| Crystal | Symmetry | Functional | Result |
|---|---|---|---|
| Co₃Ni | Cmmm, No. 65 | r2SCAN meta-GGA | interband imaginary permittivity ε″ at 3 eV 18; interband imaginary permittivity ε″ at 5 eV 4.0 |
| Rh4AgZnGa2 | P4/mmm | r2SCAN meta-GGA | mean Bader charge on rhodium atoms -0.44 e; mean Bader charge on silver atoms 0.03 e; mean Bader charge on zinc atoms 0.51 e; mean Bader charge on gallium atoms 0.62 e |
| Y₃RhPd₂InSn₂ | Amm2, No. 38 | r2SCAN meta-GGA | shortest Rh–Sn distance 2.72 Å; shortest Rh–In distance 2.80 Å; shortest Pd–Sn distance 2.87 Å; shortest Y–Pd distance 3.01 Å |
| Y₄PdGa₃ | Pmm2, No. 25 | r2SCAN meta-GGA | cell volume per atom 24 Å3/atom |
| Zn₃Ga₁₃ | Cm, No. 8 | r2SCAN meta-GGA | Zn 3d PDOS per atom integrated over occupied states 9.9; barycentre of the filled part of the Zn 3d band referenced to the Fermi energy -7.79 eV; Ga 4s PDOS per atom integrated over occupied states 1.2; barycentre of the filled part of the Ga 4s band referenced to the Fermi energy -5.76 eV; Ga 4p PDOS per atom integrated over occupied states 2.0; barycentre of the filled part of the Ga 4p band referenced to the Fermi energy -4.09 eV |
| Np₂N₂Se | P3̄m1, No. 164 | r2SCAN meta-GGA | cell volume per atom 18 Å3/atom |
| C₁₂H₁₀Br₄ | P1̄, No. 2 | r2SCAN+rVV10 | average electron effective mass 4.80 mₑ |
| Bi₂HfS₅ | Cmcm, No. 63 | r2SCAN shifted to the HSE06 gap + SOC | zero-frequency electronic refractive index 3.23; high-frequency dielectric constant 10.4; index of refraction n for 589 nm light 3.99; optical birefringence (λ → ∞) 0.295; Δn(589 nm) 0.635; optical absorption edge at 1 μm⁻¹ (direct transitions only) 1.58 eV |
| KCuPuTe₃ | Cmcm, No. 63 | r2SCAN+rVV10 | shortest Cu–Te distance 2.60 Å; shortest Pu–Te distance 3.03 Å; shortest K–Te distance 3.50 Å |
| Zr₂Pd₉In | I4mm, No. 107 | r2SCAN meta-GGA | reflectance at 450 nm 61 %; reflectance at 550 nm 61 %; reflectance at 633 nm 58 %; reflectance at 650 nm 57 % |
| SrCuF₆ | R3̄m, No. 166 | r2SCAN meta-GGA | perceptual lightness L* 47; redness (a*) -4; colour coordinate b* -7; chroma C* 8 |
| Zn₂SnSe₄ | P4̄2m, No. 111 | r2SCAN+rVV10 | m_e* (∥ ab) 0.18 mₑ; electron m* (∥ c) 0.17 mₑ |
| TlSrTeBr | R3m, No. 160 | r2SCAN+rVV10 | mean Bader basin volume V_Bader of Tl 36.1 Å³; mean Bader basin volume V_Bader of Sr 20.4 Å³; mean Bader basin volume V_Bader of Te 48.4 Å³; mean Bader basin volume V_Bader of Br 43.0 Å³ |
| Mg₃B₇O₁₃S | I4̄c2, No. 120 | r2SCAN meta-GGA | m_e* (∥ ab) 7.8 mₑ; electron m* (∥ c) 10 mₑ |
| In₆Sn₂Bi | C2/c, No. 15 | r2SCAN meta-GGA | formation energy per atom 0.0 eV/atom |
| HfNb₅ | Cmmm, No. 65 | r2SCAN meta-GGA | Hf 5d PDOS per atom integrated over occupied states 2.9; barycentre of the filled part of the Hf 5d band referenced to the Fermi energy -1.58 eV; Nb 4d PDOS per atom integrated over occupied states 4.3; barycentre of the filled part of the Nb 4d band referenced to the Fermi energy -1.64 eV |
| HfZr₂P | Cmcm, No. 63 | r2SCAN meta-GGA | Hf 5d PDOS per atom integrated over occupied states 3.0; barycentre of the filled part of the Hf 5d band referenced to the Fermi energy -1.65 eV; Zr 4d PDOS per atom integrated over occupied states 3.1; barycentre of the filled part of the Zr 4d band referenced to the Fermi energy -1.84 eV; P 3p PDOS per atom integrated over occupied states 3.7; barycentre of the filled part of the P 3p band referenced to the Fermi energy -4.13 eV |
| Ca₃Cu₂O₄F₂ | I4/mmm, No. 139 | r2SCAN meta-GGA | mean local plus induced spin moment per Cu atom 0.59 Bohr magnetons |
| Ca5Ge2P6 | Pbam | r2SCAN meta-GGA | formation energy per atom -1.0 eV/atom |
| CsRb₂NpCl₈ | P2/m, No. 10 | HSE06 hybrid DFT | calculated energy band gap 0.1 eV |
| Cs₂RbHgCl₅ | Cmc2₁, No. 36 | r2SCAN+rVV10 | Cl 3p PDOS per atom integrated over occupied states 5.7; centre of gravity of the occupied Cl 3p states with respect to the top of the valence band -1.07 eV |
| La₃SbO₇ | P1̄, No. 2 | HSE06 hybrid DFT | calculated energy band gap 4.8 eV |
| La3O3(AsO4) | C2/m | r2SCAN shifted to the HSE06 gap | optical absorption edge at 1 μm⁻¹ (direct transitions only) 5.57 eV; calculated absorption onset relative to the band gap 0.23 eV; optical absorption edge at 10 μm⁻¹ (direct transitions only) 6.61 eV; direct contribution to the absorption coefficient at 589 nm 0.00 per μm; ideal solar cell efficiency η (thickness L = 0.5 μm, direct absorption) 0.0 % |
| CsCeIn₂Br₆ | R3, No. 146 | HSE06 hybrid DFT | calculated direct gap E_g^dir 3.67 eV |